tetragonal Al<sub>4</sub>PAs<sub>2</sub>Sb (#121) by MACE-MPA-0 (machine-learned potential) -> compression modulus 77 GPa